Calculated properties

formula & symmetry & system & method & remark & result \\
\hline
Sr6SnO8 & Fm-3m & - & r2SCAN & - & band center of the strongest IR absorption 277 cm-1; IR intensity of the most intense mode 4143 km/mol; total integrated IR intensity 8988 km/mol; highest polar LO phonon frequency 509 cm-1 \\
SrHo2S4 & Pnma & - & r2SCAN & - & averaged Sr self-IFC 66 N/m; averaged Ho self-IFC 141 N/m; averaged S self-IFC 105 N/m \\
trititanium pentaoxide & C2/m & at a temperature of 300 K & r2SCAN+U & - & frequency at 50% cumulative lattice thermal conductivity for 100 nm grains 120 cm-1; frequency at 90% cumulative lattice thermal conductivity for 100 nm grains 340 cm-1 \\
γ-dimagnesium silicate & - & electron carriers & HSE06 with spin–orbit coupling & - & peak thermoelectric power factor per relaxation time at 300 K 2.6 ×10¹⁰ W/(m K² s); peak thermoelectric power factor per relaxation time at 600 K 7.3 ×10¹⁰ W/(m K² s); peak thermoelectric power factor per relaxation time at 900 K 13 ×10¹⁰ W/(m K² s) \\
Au2O(SeO3)2 & Pba2 & electron carriers & HSE06 with spin–orbit coupling & - & peak thermoelectric power factor per relaxation time at 300 K 4.4 ×10¹⁰ W/(m K² s); peak thermoelectric power factor per relaxation time at 600 K 13 ×10¹⁰ W/(m K² s); peak thermoelectric power factor per relaxation time at 900 K 20 ×10¹⁰ W/(m K² s) \\
MgAg4Al & Amm2 & - & r2SCAN & - & λep 0.32; partial λ of the lowest three phonon branches relative to λ_tot 33 %; superconducting critical temperature Tc 0.00 K; superconducting critical temperature Tc (anisotropic calculation) 0.00 K; phonon-enhanced Sommerfeld coefficient 5.2 mJ/(K² mol of formula units); spin-summed density of states at the Fermi energy 0.28 per eV per atom \\
Ni(SeO3)2 & P21/c & - & r2SCAN+U & - & band center of the strongest IR absorption 620 cm-1; IR intensity of the most intense mode 1958 km/mol; total integrated IR intensity 6961 km/mol; highest polar LO phonon frequency 803 cm-1 \\
FeCo3 & P4/mmm & - & r2SCAN & - & averaged Fe self-IFC 193 N/m; averaged Co self-IFC 167 N/m \\
Ca3LaAs3 & P213 & - & HSE06 & - & electronic dielectric constant 9.74; refractive index 3.12; birefringence 0.000; sub-bandgap reflectance 0.265; electronic polarizability αe 32.4 Å³ per formula unit \\
Ag5(PO4)Te & P4/nmm & electrons & r2SCAN with spin–orbit coupling & The undoped crystal's own electrons and holes change the coefficient by 10 μV/K or more up to 10¹⁸ per cm³ at 900 K, and the second set's often at heavier doping and lower temperature too. Those values hang on the gap, and on giving electrons and holes the same relaxation time. r2SCAN usually makes a gap too narrow. HSE06 gives these bands a gap of 1.37 eV & peak thermoelectric power factor per relaxation time at 300 K 2.1 ×10¹⁰ W/(m K² s); peak thermoelectric power factor per relaxation time at 600 K 6.0 ×10¹⁰ W/(m K² s); peak thermoelectric power factor per relaxation time at 900 K 11 ×10¹⁰ W/(m K² s) \\
hafnium(IV) sulfide & P63/mmc & - & r2SCAN with spin–orbit coupling & The undoped crystal's own electrons and holes change the coefficient by 10 μV/K or more up to 10¹⁸ per cm³ at 900 K, and the second set's often at heavier doping and lower temperature too. Those values hang on the gap, and on giving electrons and holes the same relaxation time. r2SCAN usually makes a gap too narrow. HSE06 gives these bands a gap of 1.82 eV & Seebeck coefficient along a at zero doping and T = 900 K -332 μV K⁻¹; thermopower S (undoped, c direction, 900 K) 342 μV K⁻¹ \\
Na6CdO4 & P42/nmc & at a temperature of 300 K & r2SCAN & - & ω at 50% κph accumulation 49 cm-1; ω at 90% κph accumulation 171 cm-1 \\
half-Heusler ScPtSb & - & - & r2SCAN & - & Sc phonon band center 227 cm-1; Pt phonon band center 104 cm-1; Sb phonon band center 145 cm-1 \\
NaErO2 & R-3m & - & r2SCAN & - & vib. free energy (50 K) 52 meV/atom; vib. free energy (100 K) 50 meV/atom; vib. free energy (200 K) 39 meV/atom; vib. free energy (298 K) 19 meV/atom; vib. free energy (600 K) -81 meV/atom; vib. free energy (1000 K) -271 meV/atom \\
ScRh3 & Pm-3m & - & r2SCAN & - & ħω_ph at 50% of cumulative ρ(77 K) 17 meV \\
trigonal rubidium hexafluorogermanate & - & - & r2SCAN & - & vib. free energy (50 K) 48 meV/atom; vib. free energy (100 K) 44 meV/atom; vib. free energy (200 K) 27 meV/atom; vib. free energy (298 K) 1 meV/atom; vib. free energy (600 K) -117 meV/atom; vib. free energy (1000 K) -331 meV/atom \\
YTa3O9 & P21/m & p-type transport & r2SCAN with spin–orbit coupling & - & absolute Seebeck coefficient S(T = 300 K) at doping level N = 1e+18 cm⁻³ 744 μV K⁻¹; absolute Seebeck coefficient S(T = 300 K) at doping level N = 1e+19 cm⁻³ 545 μV K⁻¹; absolute Seebeck coefficient S(T = 300 K) at doping level N = 1e+20 cm⁻³ 348 μV K⁻¹; absolute Seebeck coefficient S(T = 300 K) at doping level N = 1e+21 cm⁻³ 159 μV K⁻¹ \\
hafnium tritelluride & P21/m & - & r2SCAN & - & superconducting Tc (mu* = 0.10) 4.5 K; superconducting Tc (mu* = 0.16) 2.5 K \\
NaInSe2 & R-3m & - & HSE06 with spin–orbit coupling & - & intrinsic conductivity normalised by the relaxation time τ at 900 K 0.00028 ×10¹⁸ per Ω m s \\
La4Ni2Rh & Fdd2 & - & r2SCAN & - & electron-phonon resistivity at 300 K 330.0 uOhm cm \\
barium metaniobate & P-31m & - & r2SCAN & has imaginary modes; without LO-TO splitting & maximum zone-center phonon frequency (no LO-TO splitting) 750 cm-1 \\
Sr2MnHfS5 & Cmc21 & at a temperature of 600 K & r2SCAN & - & frequency at 50% cumulative lattice thermal conductivity for 100 nm grains 46 cm-1; frequency at 90% cumulative lattice thermal conductivity for 100 nm grains 145 cm-1 \\
Ca2ZnAsP & Cmc21 & at 300 K & r2SCAN & - & median vg of heat-carrying phonons along the direction of lowest κ 2.1 km s⁻¹; τ_median of heat carriers along the axis of smallest κ 9.0 ps \\
ZnBe2Te3 & Cc & - & r2SCAN & - & band center of the strongest IR absorption 427 cm-1; IR intensity of the most intense mode 429 km/mol; total integrated IR intensity 1856 km/mol; highest polar LO phonon frequency 475 cm-1 \\
PbHoCuSe3 & Pnma & - & r2SCAN & - & rms displacement u_rms of Cu along [100] at T = 298 K 0.119 angstrom; root-mean-square displacement of copper atoms along b at 298 K 0.134 angstrom; root mean square atomic displacement (Cu, ∥ c, 298 K) 0.137 angstrom; rms displacement u_rms of Se along [100] at T = 298 K 0.102 angstrom; root-mean-square displacement of selenium atoms along b at 298 K 0.095 angstrom; root mean square atomic displacement (Se, ∥ c, 298 K) 0.101 angstrom \\
CaMgAg & Pnma & - & r2SCAN & - & vib. free energy (50 K) 24 meV/atom; vib. free energy (100 K) 19 meV/atom; vib. free energy (200 K) -4 meV/atom; vib. free energy (298 K) -39 meV/atom; vib. free energy (600 K) -188 meV/atom; vib. free energy (1000 K) -447 meV/atom \\
NaPrTe2 & Fd-3m & - & r2SCAN+rVV10 and r2SCAN & - & band center of the strongest IR absorption 126 cm-1; IR intensity of the most intense mode 375 km/mol; total integrated IR intensity 899 km/mol; highest polar LO phonon frequency 177 cm-1 \\
MgHgZn2Se4 & I-42m & - & r2SCAN+rVV10 and r2SCAN & - & most intense Raman peak 53 cm-1; area percentage of the strongest Raman peak 56; absolute Raman scattering efficiency of the strongest line 960 ×10⁻⁹ per cm per sr; Raman efficiency (total) 1700 ×10⁻⁹ per cm per sr; isotropic average of the electronic dielectric tensor 6.50 \\
Ir2HfAl & I4/mmm & - & PBEsol with spin–orbit coupling & - & Drude plasma frequency in the a direction 1.4 eV; plasma frequency ωp along c 8.6 eV \\
HfGeTe & P4/nmm & - & r2SCAN & - & ħΩ_p 3.7 eV; rms electron speed at EF 0.79 ×10⁶ m/s; Allen–Dynes logarithmically averaged phonon energy 17 meV; coupling-weighted RMS phonon energy 20 meV; EPC constant λ × second moment of the phonon energy ⟨ω²⟩ 72 meV²; λ-weighted median phonon energy 18 meV \\
silver(I) phosphate & Pmn21 & electron carriers & HSE06 with spin–orbit coupling & - & absolute Seebeck coefficient S(T = 600 K) at doping level N = 1e+18 cm⁻³ -477 μV K⁻¹; absolute Seebeck coefficient S(T = 600 K) at doping level N = 1e+19 cm⁻³ -282 μV K⁻¹; absolute Seebeck coefficient S(T = 600 K) at doping level N = 1e+20 cm⁻³ -112 μV K⁻¹ \\
MgSiS3 & P21/m & at a temperature of 300 K & r2SCAN+rVV10 & - & lattice thermal conductivity (κl) along [100] 4.5 W m-1 K-1; lattice thermal conductivity along the b axis 12 W m-1 K-1; lattice thermal conductivity along the c axis 1.1 W m-1 K-1 \\